GGA-PBEsol predicts that ScPd6Pb2 (P-62m, hexagonal) has a V/N of 17.2 Å³ per atom. GGA-PBEsol predicts that Cd3ZnSe3Te (Cm, monoclinic) has an average electron effective mass of 0.06 m_0. GGA-PBEsol predicts that Sc3CuAg2Se6 (P-31m) has a formation energy from the elements of -1.08 eV atom⁻¹. HSE gives the As_S defect in Be2SSe (P-4m2, tetragonal) (site fraction 1/16) a substitution energy E_sub of 3.29 eV. optB88-vdW predicts that the (11-20) surface of Sr2CN2F2 (P-3m1) (10.0 Å film) (remark: doubtful: it includes the strain energy of another functional's geometry) has a surface energy γ of 0.75 J m-2. EAM (force field) predicts that Pd3CuAu4 (Cmmm, orthorhombic) has a V/N of 15.5 Å³ per atom. GGA-PBEsol gives the (100) surface of Fe2Pt2Ni5 (C2/m) (12.0 Å film) a workfunction of 5.08 eV. HSEsol predicts that a (101) film of ZrRh5Al4 (about 9 Å thick (on the ordered crystal's own axes), with Ga for the outermost Al) has a theoretical VBM–CBM gap of 0.00 eV.